GGA-PBEsol gives the (110) surface of CdZnS2 [Pmn21] (13.7 Å film) a specific surface energy of 0.39 J/m².

PET-OMAD-S (machine-learned potential) predicts that the (11-20) surface of HgGe<sub>2</sub>S<sub>2</sub> [No. 166] (d<sub>slab</sub> = 7.1 Å) has a specific surface energy of 0.30 J/m².

r2SCAN+SOC gives the (0001) surface of RuRh [No. 164] (d<sub>slab</sub> = 17.1 Å) (remark: doubtful: it includes the strain energy of another functional's geometry) a specific surface energy of 2.04 J/m².

DFT-LDA predicts that the (010) surface of Cu7Zn2Ga2 [Imm2] (10.8 Å film) (remark: doubtful: it includes the strain energy of another functional's geometry) has a specific surface energy of 1.89 J/m².

GGA-PBEsol gives the (001) surface of La<sub>2</sub>GaTe [No. 63] (d<sub>slab</sub> = 13.1 Å) a specific surface energy of 0.92 J/m².

GGA-PBEsol predicts that the (001) surface of Hf<sub>2</sub>Pt<sub>3</sub> [No. 139] (d<sub>slab</sub> = 7.3 Å) has a specific surface energy of 2.27 J/m².

DFT-LDA gives the (100) surface of orthorhombic perovskite ScAlO<sub>3</sub> (d<sub>slab</sub> = 5.2 Å) (remark: doubtful: it includes the strain energy of another functional's geometry) a specific surface energy of 1.96 J/m².

GGA-PBEsol gives the (100) surface of Mo<sub>2</sub>RuNi [No. 139] (d<sub>slab</sub> = 7.6 Å) a specific surface energy of 3.18 J/m².

GGA-PBEsol predicts that the (11-20) surface of YScCu2Ga2 [P-3m1] (6.4 Å film) has a specific surface energy of 1.74 J/m².

GGA-PBEsol gives the (10-10) surface of Ti<sub>3</sub>Al [No. 194] (d<sub>slab</sub> = 19.7 Å) a specific surface energy of 2.25 J/m².

optPBE-vdW predicts that the (110) surface of FeRhCoGa [No. 216] (d<sub>slab</sub> = 4.1 Å) (remark: doubtful: it includes the strain energy of another functional's geometry) has a specific surface energy of 1.84 J/m².

r²SCAN gives the (110) surface of MgY2 [P4/mmm] (10.3 Å film) a specific surface energy of 0.98 J/m².